Calculated properties

Crystal & Symmetry & System & Functional & Result \\
\hline
Cd$_{2}$Co$_{2}$HfIr$_{2}$Zr & #115 & using the HfZrIr$_{2}$Co$_{2}$In$_{2}$ cell parameters & MACE-MPA-0 (machine-learned potential) & Hill shear modulus 46.90 GPa; modulus of elasticity (Hill average) 128.0 GPa; C$_{11}$ 249.4 GPa; C$_{12}$ 74.24 GPa; C$_{13}$ 146.4 GPa; C$_{33}$ 180.0 GPa \\
GaMn$_{2}$Nb & #225 & - & MACE-MPA-0 (machine-learned potential) & Hill shear modulus 89.82 GPa; modulus of elasticity (Hill average) 229.6 GPa; C$_{11}$ 248.3 GPa; C$_{12}$ 134.8 GPa; C$_{44}$ 122.1 GPa; isotropic Poisson ratio (VRH) 0.278 \\